{"compound": "otherwise clean Si(001)-2×1 with one C atom in the nearest like top site not bonded to the site", "system": "reaction SiH2* → SiH* + H* (decomposition of an adsorbed fragment; the group's H moves to a surface Si atom that is bonded to its site) bridging neighbouring atoms of two dimers in one row (Si and Si), 2.36 nm² cell", "method": "RPBE//r2SCAN+rVV10", "remark": "not checked against measurements; a state with two lone dangling bonds may have a lower, spin-polarized form", "reaction energy ΔE [eV]": -0.11}
{"compound": "reaction RhF₂* + H* → RhF* + HF* on the Al/Rh-terminated RhAl(110) surface", "method": "RPBE//rev-vdW-DF2", "remark": "this method puts whole depositions too far uphill", "reaction energy with each species adsorbed separately [eV]": 0.87}